Crystal & Case & Functional & Remark & Result \\
\hline
fluorinated α-Al2O3(0001) with 15.3 F/nm² & top Al atom (originally bonded to 3 O and 3 F) carrying 2 hfac (the surface has 2 F fewer), in-plane supercell area: 1.37 nm2 & r2SCAN+rVV10 & - & atomic charge of Al from Bader analysis 2.62 e; overall QTAIM (Bader) charge of the ligands -1.70 e; Al atom outward displacement 2.77 Å; shortest bond distance from the Al atom to the surface 1.73 Å; number of remaining Al–surface bonds 1 \\
BPSG with an atomic ratio B:P:Si = 3:2:14 (modeled as Si28B6P4O75) & reaction Si-O + H2O → Si-OH + H-O of one molecule with one Si-O bond, for one 1.62 Å Si–O bond chosen for its low-energy transition state, attacked Si coordinated by 4 O, leaving O by 2 Si, Si–O–Si angle 144° & PBE0-D3(BJ) on r2SCAN+rVV10 geometries & the same calculation in r2SCAN+rVV10 missed its lab check on reaction energies; the glass is a bond-switching model & E(product) − E(empty glass) − E(free molecule) -0.33 eV \\